Computed values

formula	space group	system	theory	result
hexagonal Li2ZrMoO4	P-6m2, No. 187	-1.5% biaxial strain in the (0001) plane	PBEsol	lattice constant a 2.889 Å; lattice constant c 10.59 Å; density 5.750 g/cm³; mean distance to the nearest neighbour 2.050 Å; shortest distance from Zr to its first shell of neighbours 2.189 Å; longest distance from Zr to its first shell of neighbours 2.189 Å
HfZrSi2S8	Pmm2	at 7.5 GPa	PBEsol	volume 17.6 Å³/atom
YSc2GaN4	Cm	-	PBEsol	energy of formation -1.48 eV/atom
monoclinic TaWMo2	P2/m, No. 10	-1% biaxial strain in the (001) plane	EAM (force field)	energy relative to the unstrained cell 4.573 meV/atom; mean in-plane stress, positive in tension -4.558 GPa
tetragonal GeBiSbSe4	I-4m2, No. 119	-	rSCAN	computed band gap 0.00 eV
rhombohedral GaIn3O6	R3, No. 146	-	r2SCAN	mean electron mass 0.20 m_e
monoclinic SnGe3Si2N8	Pm, No. 6	-0.8% uniaxial strain along [010]	SevenNet-0 (machine-learned potential)	volume 12.6 Å³/atom
ZrPtSe4	-	2D sheet	revPBE	mean in-plane Young's modulus of the sheet 48.81 N/m
orthorhombic WMoO6	Amm2, No. 38	+3% biaxial strain in the (001) plane	rev-vdW-DF2	volume 13.1 Å³/atom
trigonal W2Sn2S6TeSe	P3m1, No. 156	-	rVV10	volume 22.7 Å³/atom
orthorhombic RuRhCo2	Cmmm, No. 65	-0.8% biaxial strain in the (001) plane	r2SCAN+rVV10	density of states within about 0.2 eV of the Fermi level 1.064 states/eV per atom; mean Fermi velocity 3.324 10⁵ m/s; spin polarisation near the Fermi level -18.72 %; largest spin moment on one atom 2.067 μB
tetragonal Cd4SSe3	P4/mmm, No. 123	-	PBEsol	volume 21.6 Å³/atom